compound & system & method & remark & shortest bond length Si-N [Å] & longest bond length Si-N [Å] & bond length Si-Co (to the adsorbate) [Å] \\
\hline
bare β-Si3N4(0001) & surface Si atom (bonded to 3 N, and to Co of the adsorbate; 0.2 Å below the adsorbate-free surface's top heavy atom) beside intact adsorbed CoCp(CO)2, coverage 0.67 per nm² & r2SCAN+rVV10 & the surface is metastable, as it has a lower form & 1.75 & 1.80 & 2.19 \\